DFT results

compound; symmetry; system; method; remark; A(¹⁸¹Ta) principal component (smallest in magnitude) [MHz]; intermediate-magnitude principal value of the ¹⁸¹Ta hyperfine coupling tensor [MHz]; ¹⁸¹Ta hyperfine tensor principal value of largest magnitude [MHz]
monoclinic HfO2; P21/c; S on O's site next to Ta on Hf's site, charge 0, spin 1/2, on the O site with 3 Hf at a mean 2.08 Å, about C1 symmetry, nucleus: Ta with 6 O at 2.08 to 2.21 Å and 1 S at 2.32 Å, part of the defect and with the most spin; HSE06; "transition-metal guests' couplings missed their lab check; much of the isotropic part may be the PAW potential's error; the PAW potential made test molecules' isotropic parts too large; the orbital term is left out, and may be large; the isotropic part lacks core polarization; in a test radical the isotropic part was over 25% off the all-electron value"; -300; -388; -517